Relaxed structures from a DFT study of Ta(CH3)2(NH) adsorbed on N-terminated ε-TaN(10-11)

They can include metastable forms and reference structures, such as a clean host or a free molecule. Learned potentials proposed many of the starting structures, and made any amorphous part.

A slab (C2H7N49Ta49), relaxed in rev-vdW-DF2 with the first 56 atoms held:
107
Lattice="10.7408 0 0 0 10.4199 0 0 0 27.5" pbc="T T F"
N 3.712 1.023 6
N 9.083 3.628 6
N 3.712 6.233 6
N 9.083 8.838 6
Ta 5.541 0 6.553
Ta 0.17 2.605 6.553
Ta 5.541 5.21 6.553
Ta 0.17 7.815 6.553
Ta 2.224 0 6.961
N 7.594 0.559 6.961
Ta 7.594 2.605 6.961
N 2.224 3.164 6.961
Ta 2.224 5.21 6.961
N 7.594 5.769 6.961
Ta 7.594 7.815 6.961
N 2.224 8.374 6.961
Ta 9.648 0 7.369
Ta 4.277 2.605 7.369
Ta 9.648 5.21 7.369
Ta 4.277 7.815 7.369
N 0.735 1.023 7.922
N 6.106 3.628 7.922
N 0.735 6.233 7.922
N 6.106 8.838 7.922
N 5.292 1.023 8.447
N 10.662 3.628 8.447
N 5.292 6.233 8.447
N 10.662 8.838 8.447
Ta 7.12 0 9
Ta 1.75 2.605 9
Ta 7.12 5.21 9
Ta 1.75 7.815 9
Ta 3.803 0 9.408
N 9.174 0.559 9.408
Ta 9.174 2.605 9.408
N 3.803 3.164 9.408
Ta 3.803 5.21 9.408
N 9.174 5.769 9.408
Ta 9.174 7.815 9.408
N 3.803 8.374 9.408
Ta 0.486 0 9.816
Ta 5.857 2.605 9.816
Ta 0.486 5.21 9.816
Ta 5.857 7.815 9.816
N 2.315 1.023 10.369
N 7.685 3.628 10.369
N 2.315 6.233 10.369
N 7.685 8.838 10.369
N 6.872 1.023 10.894
N 1.501 3.628 10.894
N 6.872 6.233 10.894
N 1.501 8.838 10.894
Ta 8.7 0 11.447
Ta 3.33 2.605 11.447
Ta 8.7 5.21 11.447
Ta 3.33 7.815 11.447
N 5.391 3.177 11.81
Ta 0.016 7.809 11.848
N 0.011 0.561 11.857
Ta 0.02 2.6 11.851
Ta 5.382 5.209 11.861
N 0.015 5.767 11.863
N 5.382 8.364 11.87
Ta 5.392 10.406 11.865
Ta 2.067 -0.001 12.268
Ta 7.449 2.595 12.255
Ta 2.072 5.22 12.275
Ta 7.433 7.812 12.268
N 3.906 1.017 12.803
N 9.284 3.629 12.796
N 3.885 6.237 12.82
N 9.268 8.837 12.79
N 8.399 0.983 13.346
N 3.06 3.594 13.314
N 8.408 6.212 13.339
N 3.041 8.813 13.35
Ta 10.327 0.03 13.929
Ta 4.997 2.601 13.853
Ta 10.352 5.233 13.95
Ta 4.971 7.794 13.948
Ta 6.839 0.008 14.301
N 1.595 0.606 14.279
N 7.018 3.181 14.291
Ta 6.862 5.192 14.265
N 1.61 5.835 14.293
Ta 1.482 7.832 14.266
N 6.989 8.412 14.321
Ta 1.553 2.615 14.367
Ta 9.113 2.638 14.601
Ta 9.087 7.86 14.596
Ta 3.655 0.02 14.653
Ta 3.693 5.094 14.675
N 10.719 3.602 15.187
N 5.355 6.128 15.165
N 10.728 8.812 15.164
N 5.377 1.061 15.287
N 2.776 3.76 16.1
Ta 4.146 2.317 16.472
H 2.81 9.848 16.518
H 2.082 4.085 16.792
C 3.049 0.457 16.984
H 6.692 3.245 17.08
H 2.048 0.777 17.322
C 5.803 2.996 17.689
H 3.652 0.153 17.865
H 5.558 3.873 18.314
H 6.092 2.167 18.366

A slab (C2H7N49Ta49), relaxed in rev-vdW-DF2 with the first 56 atoms held:
107
Lattice="10.7408 0 0 0 10.4199 0 0 0 27.5" pbc="T T F"
N 3.712 1.023 6
N 9.083 3.628 6
N 3.712 6.233 6
N 9.083 8.838 6
Ta 5.541 0 6.553
Ta 0.17 2.605 6.553
Ta 5.541 5.21 6.553
Ta 0.17 7.815 6.553
Ta 2.224 0 6.961
N 7.594 0.559 6.961
Ta 7.594 2.605 6.961
N 2.224 3.164 6.961
Ta 2.224 5.21 6.961
N 7.594 5.769 6.961
Ta 7.594 7.815 6.961
N 2.224 8.374 6.961
Ta 9.648 0 7.369
Ta 4.277 2.605 7.369
Ta 9.648 5.21 7.369
Ta 4.277 7.815 7.369
N 0.735 1.023 7.922
N 6.106 3.628 7.922
N 0.735 6.233 7.922
N 6.106 8.838 7.922
N 5.292 1.023 8.447
N 10.662 3.628 8.447
N 5.292 6.233 8.447
N 10.662 8.838 8.447
Ta 7.12 0 9
Ta 1.75 2.605 9
Ta 7.12 5.21 9
Ta 1.75 7.815 9
Ta 3.803 0 9.408
N 9.174 0.559 9.408
Ta 9.174 2.605 9.408
N 3.803 3.164 9.408
Ta 3.803 5.21 9.408
N 9.174 5.769 9.408
Ta 9.174 7.815 9.408
N 3.803 8.374 9.408
Ta 0.486 0 9.816
Ta 5.857 2.605 9.816
Ta 0.486 5.21 9.816
Ta 5.857 7.815 9.816
N 2.315 1.023 10.369
N 7.685 3.628 10.369
N 2.315 6.233 10.369
N 7.685 8.838 10.369
N 6.872 1.023 10.894
N 1.501 3.628 10.894
N 6.872 6.233 10.894
N 1.501 8.838 10.894
Ta 8.7 0 11.447
Ta 3.33 2.605 11.447
Ta 8.7 5.21 11.447
Ta 3.33 7.815 11.447
N 0.02 0.572 11.81
Ta 5.386 5.204 11.848
Ta 0.011 2.604 11.861
N 5.386 3.162 11.863
N 0.012 5.759 11.87
Ta 0.021 7.801 11.865
N 5.381 8.376 11.857
Ta 5.391 10.415 11.851
Ta 7.443 2.615 12.275
Ta 2.063 5.207 12.268
Ta 7.437 7.814 12.267
Ta 2.078 10.409 12.256
N 3.913 1.024 12.796
N 9.255 3.632 12.82
N 3.898 6.232 12.79
N 9.276 8.832 12.803
N 8.431 0.989 13.314
N 3.037 3.607 13.339
N 3.029 8.797 13.346
N 8.411 6.208 13.35
Ta 4.982 2.628 13.95
Ta 10.341 5.189 13.948
Ta 4.957 7.845 13.929
Ta 10.367 10.416 13.853
N 1.647 0.576 14.292
Ta 1.492 2.587 14.265
N 6.98 3.23 14.293
Ta 6.852 5.227 14.266
N 1.619 5.807 14.321
Ta 1.468 7.823 14.301
N 6.965 8.421 14.279
Ta 6.923 0.01 14.366
Ta 3.742 0.034 14.6
Ta 3.717 5.255 14.596
Ta 9.063 2.489 14.676
Ta 9.026 7.835 14.652
N 5.349 0.997 15.187
N 10.726 3.523 15.165
N 5.357 6.207 15.164
N 0.007 8.876 15.288
N 8.147 1.155 16.101
H 8.177 7.243 16.516
Ta 9.514 10.13 16.472
H 7.453 1.481 16.792
C 8.418 8.27 16.984
H 1.292 0.702 17.099
H 7.417 8.591 17.321
C 0.423 0.381 17.703
H 9.019 7.964 17.864
H 0.753 9.943 18.321
H 0.155 1.207 18.385

A slab (C2H7N49Ta49), relaxed in rev-vdW-DF2 with the first 56 atoms held:
107
Lattice="10.7408 0 0 0 10.4199 0 0 0 27.5" pbc="T T F"
N 3.712 1.023 6
N 9.083 3.628 6
N 3.712 6.233 6
N 9.083 8.838 6
Ta 5.541 0 6.553
Ta 0.17 2.605 6.553
Ta 5.541 5.21 6.553
Ta 0.17 7.815 6.553
Ta 2.224 0 6.961
N 7.594 0.559 6.961
Ta 7.594 2.605 6.961
N 2.224 3.164 6.961
Ta 2.224 5.21 6.961
N 7.594 5.769 6.961
Ta 7.594 7.815 6.961
N 2.224 8.374 6.961
Ta 9.648 0 7.369
Ta 4.277 2.605 7.369
Ta 9.648 5.21 7.369
Ta 4.277 7.815 7.369
N 0.735 1.023 7.922
N 6.106 3.628 7.922
N 0.735 6.233 7.922
N 6.106 8.838 7.922
N 5.292 1.023 8.447
N 10.662 3.628 8.447
N 5.292 6.233 8.447
N 10.662 8.838 8.447
Ta 7.12 0 9
Ta 1.75 2.605 9
Ta 7.12 5.21 9
Ta 1.75 7.815 9
Ta 3.803 0 9.408
N 9.174 0.559 9.408
Ta 9.174 2.605 9.408
N 3.803 3.164 9.408
Ta 3.803 5.21 9.408
N 9.174 5.769 9.408
Ta 9.174 7.815 9.408
N 3.803 8.374 9.408
Ta 0.486 0 9.816
Ta 5.857 2.605 9.816
Ta 0.486 5.21 9.816
Ta 5.857 7.815 9.816
N 2.315 1.023 10.369
N 7.685 3.628 10.369
N 2.315 6.233 10.369
N 7.685 8.838 10.369
N 6.872 1.023 10.894
N 1.501 3.628 10.894
N 6.872 6.233 10.894
N 1.501 8.838 10.894
Ta 8.7 0 11.447
Ta 3.33 2.605 11.447
Ta 8.7 5.21 11.447
Ta 3.33 7.815 11.447
Ta 0.032 2.576 11.85
N 0.007 5.765 11.85
N 0.02 0.536 11.866
N 5.387 3.16 11.851
Ta 5.396 5.201 11.863
Ta 0.005 7.809 11.861
N 5.378 8.375 11.851
Ta 5.391 10.411 11.856
Ta 2.08 0.006 12.276
Ta 7.452 2.608 12.26
Ta 2.057 5.205 12.264
Ta 7.433 7.806 12.276
N 3.907 1.02 12.803
N 9.296 3.617 12.785
N 3.884 6.222 12.785
N 9.248 8.834 12.815
N 8.432 1.011 13.319
N 3.052 3.613 13.333
N 8.431 6.203 13.345
N 3.019 8.809 13.367
Ta 4.98 2.628 13.923
Ta 10.349 5.199 13.926
Ta 4.893 7.795 13.887
Ta 10.359 10.399 13.943
Ta 6.902 0.052 14.266
N 1.65 0.583 14.332
Ta 1.515 2.597 14.273
N 7.04 3.186 14.318
Ta 6.907 5.188 14.279
N 1.628 5.766 14.339
Ta 1.456 7.782 14.256
N 6.936 8.427 14.326
Ta 9.11 2.634 14.595
Ta 3.721 5.222 14.592
Ta 3.735 0.037 14.655
Ta 9.016 7.766 14.717
N 5.427 1.038 15.121
N 0.004 8.771 15.15
N 0.017 3.565 15.166
N 5.392 6.171 15.352
N 4.664 8.851 15.774
Ta 6.383 7.633 16.253
H 3.952 8.479 16.425
H 9.541 7.172 16.768
C 8.548 7.622 17.038
H 8.123 6.811 17.669
H 8.771 8.481 17.691
C 5.776 7.779 18.368
H 4.681 7.757 18.514
H 6.122 8.749 18.775
H 6.202 6.996 19.02

A slab (C2H7N49Ta49), relaxed in rev-vdW-DF2 with the first 56 atoms held:
107
Lattice="10.7408 0 0 0 10.4199 0 0 0 27.5" pbc="T T F"
N 3.712 1.023 6
N 9.083 3.628 6
N 3.712 6.233 6
N 9.083 8.838 6
Ta 5.541 0 6.553
Ta 0.17 2.605 6.553
Ta 5.541 5.21 6.553
Ta 0.17 7.815 6.553
Ta 2.224 0 6.961
N 7.594 0.559 6.961
Ta 7.594 2.605 6.961
N 2.224 3.164 6.961
Ta 2.224 5.21 6.961
N 7.594 5.769 6.961
Ta 7.594 7.815 6.961
N 2.224 8.374 6.961
Ta 9.648 0 7.369
Ta 4.277 2.605 7.369
Ta 9.648 5.21 7.369
Ta 4.277 7.815 7.369
N 0.735 1.023 7.922
N 6.106 3.628 7.922
N 0.735 6.233 7.922
N 6.106 8.838 7.922
N 5.292 1.023 8.447
N 10.662 3.628 8.447
N 5.292 6.233 8.447
N 10.662 8.838 8.447
Ta 7.12 0 9
Ta 1.75 2.605 9
Ta 7.12 5.21 9
Ta 1.75 7.815 9
Ta 3.803 0 9.408
N 9.174 0.559 9.408
Ta 9.174 2.605 9.408
N 3.803 3.164 9.408
Ta 3.803 5.21 9.408
N 9.174 5.769 9.408
Ta 9.174 7.815 9.408
N 3.803 8.374 9.408
Ta 0.486 0 9.816
Ta 5.857 2.605 9.816
Ta 0.486 5.21 9.816
Ta 5.857 7.815 9.816
N 2.315 1.023 10.369
N 7.685 3.628 10.369
N 2.315 6.233 10.369
N 7.685 8.838 10.369
N 6.872 1.023 10.894
N 1.501 3.628 10.894
N 6.872 6.233 10.894
N 1.501 8.838 10.894
Ta 8.7 0 11.447
Ta 3.33 2.605 11.447
Ta 8.7 5.21 11.447
Ta 3.33 7.815 11.447
Ta 0.032 2.576 11.85
N 0.007 5.765 11.85
N 0.02 0.536 11.866
N 5.387 3.16 11.851
Ta 5.396 5.201 11.863
Ta 0.005 7.809 11.861
N 5.378 8.375 11.851
Ta 5.391 10.411 11.856
Ta 2.08 0.006 12.276
Ta 7.452 2.608 12.26
Ta 2.057 5.205 12.264
Ta 7.433 7.806 12.276
N 3.907 1.02 12.803
N 9.295 3.617 12.785
N 3.884 6.221 12.785
N 9.248 8.834 12.815
N 8.432 1.011 13.319
N 3.052 3.613 13.333
N 8.431 6.203 13.345
N 3.019 8.809 13.367
Ta 4.98 2.628 13.923
Ta 10.349 5.199 13.926
Ta 4.893 7.795 13.887
Ta 10.359 10.399 13.943
Ta 6.902 0.051 14.266
N 1.65 0.583 14.332
Ta 1.515 2.597 14.273
N 7.04 3.186 14.318
Ta 6.907 5.188 14.279
N 1.628 5.766 14.339
Ta 1.456 7.782 14.256
N 6.936 8.427 14.324
Ta 9.11 2.634 14.595
Ta 3.72 5.222 14.592
Ta 3.736 0.037 14.655
Ta 9.015 7.767 14.717
N 5.427 1.038 15.121
N 0.004 8.771 15.149
N 0.017 3.565 15.166
N 5.392 6.17 15.351
N 4.665 8.851 15.775
Ta 6.381 7.632 16.254
H 3.952 8.482 16.427
H 9.541 7.186 16.775
C 8.545 7.631 17.041
H 8.121 6.823 17.675
H 8.761 8.495 17.688
C 5.764 7.753 18.367
H 4.669 7.741 18.51
H 6.122 8.71 18.795
H 6.177 6.952 19.006
